{"compound": "a-In–Ga–Zn–O with cation ratio In:Ga:Zn = 2:3:1", "system": "H atom (of a hydroxyl; nearest O at 0.986 and 2.04 Å; its O has In at 2.14 Å (which has 5 O), In at 2.37 Å (6 O), In at 2.43 Å (5 O)) at interstitial H (charge +1; as a hydroxyl; nearest metals In at 2.5 Å, In at 2.6 Å, In at 2.8 Å, In at 2.9 Å and Ga at 3.1 Å)", "method": "HSE06 on r2SCAN geometries", "remark": "such values missed their lab check, which had only other elements; a learned potential made the glass", "²H quadrupolar coupling constant (C_Q) [MHz]": 0.236, "quadrupolar asymmetry": 0.04}
{"compound": "a-In–Ga–Zn–O with cation ratio In:Ga:Zn = 1:4:1", "system": "H atom (of a hydroxyl; nearest O at 0.966 and 2.35 Å; its O has Zn at 2.01 Å (which has 4 O), In at 2.16 Å (5 O)) at interstitial H (charge -1; as a hydroxyl; nearest metals Zn at 2.7 Å, In at 2.7 Å, In at 3.1 Å, Zn at 3.2 Å and Ga at 3.3 Å)", "method": "HSE06 on r2SCAN geometries", "remark": "such values missed their lab check, which had only other elements; a learned potential made the glass; metals trap two of the electrons, and in HSE06 such forms are almost never as stable as charge +1", "²H quadrupolar coupling constant (C_Q) [MHz]": 0.303, "quadrupolar asymmetry": 0.04}
{"compound": "a-In–Ga–Zn–O with cation ratio In:Ga:Zn = 1:3:2", "system": "H atom (of a hydroxyl; nearest O at 0.986 and 1.76 Å; its O has In at 2.09 Å (which has 5 O), In at 2.16 Å (6 O)) at interstitial H (charge +1; as a hydroxyl; nearest metals Ga at 2.4 Å, In at 2.5 Å, In at 2.5 Å, Zn at 2.7 Å and Ga at 2.9 Å)", "method": "DFT (r2SCAN)", "remark": "such values missed their lab check, which had only other elements; a learned potential made the glass", "²H quadrupolar coupling constant (C_Q) [MHz]": 0.224, "quadrupolar asymmetry": 0.12}
{"compound": "amorphous In-Ga oxide (In:Ga = 1:5)", "system": "H atom (neighbours Ga at 1.52 Å (which has 3 O); nearest O at 2.16 and 2.41 Å) at interstitial H (charge -1; as H on metal; nearest metals Ga at 1.5 Å, Ga at 2.2 Å, Ga at 2.6 Å, Ga at 3.2 Å and Ga at 3.3 Å)", "method": "LAK on r2SCAN geometries", "remark": "such values missed their lab check, which had only other elements; a learned potential made the glass; usually not the lowest form at this charge", "²H quadrupolar coupling constant (C_Q) [MHz]": 0.083, "quadrupolar asymmetry": 0.27}
{"compound": "amorphous In-Ga-Zn oxide (In:Ga:Zn = 3:2:1)", "system": "H atom (neighbours Ga at 1.57 Å (which has 3 O), Zn at 1.82 Å (4 O); nearest O at 2.29 and 2.56 Å) at interstitial H (charge -1; as H on metal; nearest metals Ga at 1.6 Å, Zn at 1.8 Å, Ga at 2.9 Å, Ga at 3.2 Å and In at 3.4 Å)", "method": "LAK on r2SCAN geometries", "remark": "such values missed their lab check, which had only other elements; a learned potential made the glass; usually not the lowest form at this charge", "²H quadrupolar coupling constant (C_Q) [MHz]": 0.082, "quadrupolar asymmetry": 0.30}
{"compound": "amorphous indium-gallium oxide (2:1 In:Ga)", "system": "H atom (neighbours In at 1.76 Å (which has 5 O), In at 2.43 Å (6 O); nearest O at 2.41 and 2.65 Å) at an O vacancy holding one H (charge -1; as H on metal; the missing O was bonded to 2 In and 1 Ga; nearest metals In at 1.6 Å, Ga at 1.8 Å, In at 2.2 Å, In at 3.5 Å and In at 3.5 Å)", "method": "DFT (r2SCAN)", "remark": "such values missed their lab check, which had only other elements; a learned potential made the glass; it may ionize in a larger cell; metals trap two of the electrons, and in HSE06 such forms are almost never as stable as charge +1", "²H quadrupolar coupling constant (C_Q) [MHz]": 0.048, "quadrupolar asymmetry": 0.12}
{"compound": "InGaZnO4 quenched into the amorphous state at 3 K ps⁻¹", "system": "H atom (neighbours Zn at 1.56 Å (which has 3 O), Zn at 1.65 Å (3 O); nearest O at 2.25 and 2.71 Å) at an O vacancy holding one H (charge -1; as H on metal; the missing O was bonded to 2 In and 1 Zn; nearest metals In at 1.8 Å, In at 1.9 Å, Zn at 2.2 Å, Ga at 3.3 Å and Zn at 3.5 Å)", "method": "DFT (r2SCAN)", "remark": "such values missed their lab check, which had only other elements; a learned potential made the glass; it may ionize in a larger cell; metals trap two of the electrons, and in HSE06 such forms are almost never as stable as charge +1", "²H quadrupolar coupling constant (C_Q) [MHz]": 0.071, "quadrupolar asymmetry": 0.62}
{"compound": "amorphous indium-gallium oxide (1:1 In:Ga)", "system": "H atom (of a hydroxyl; nearest O at 0.996 and 1.60 Å; its O has Ga at 1.87 Å (which has 4 O), In at 2.16 Å (5 O)) at interstitial H (charge +1; as a hydroxyl; nearest metals Ga at 2.3 Å, Ga at 2.5 Å, In at 2.7 Å, In at 2.8 Å and Ga at 3.3 Å)", "method": "DFT (r2SCAN)", "remark": "such values missed their lab check, which had only other elements; a learned potential made the glass; includes a lasting rearrangement of the glass", "²H quadrupolar coupling constant (C_Q) [MHz]": 0.199, "quadrupolar asymmetry": 0.10}